Calculated properties

TiSeS4 (P2/m), -3.6% biaxial strain in the (100) plane
functional: rev-vdW-DF2
onset of strong absorption (10 per μm): 0.918 eV
reflectance at 589 nm: 40.46 %
refractive index at 589 nm: 3.673
extinction coefficient at 589 nm: 1.685
refractive index at 193 nm: 0.727
extinction coefficient at 193 nm: 1.881

NaCdF3 (Pm-3m)
functional: r2SCAN+rVV10
onset of strong absorption (10 per μm): 5.453 eV
reflectance at 589 nm: 3.097 %
refractive index at 589 nm: 1.427
extinction coefficient at 589 nm: 0.000
refractive index at 193 nm: 1.518
extinction coefficient at 193 nm: 0.405

ScInC3N6 (Cm)
functional: hybrid DFT (HSE06)
onset of strong absorption (10 per μm): 3.695 eV
reflectance at 589 nm: 15.48 %
refractive index at 589 nm: 2.298
extinction coefficient at 589 nm: 0.000
refractive index at 193 nm: 1.852
extinction coefficient at 193 nm: 1.111

VInO3 (P63/mmc)
functional: DFT (r2SCAN)
onset of strong absorption (10 per μm): 2.641 eV
reflectance at 589 nm: 17.64 %
refractive index at 589 nm: 2.448
extinction coefficient at 589 nm: 0.014
refractive index at 193 nm: 1.833
extinction coefficient at 193 nm: 1.108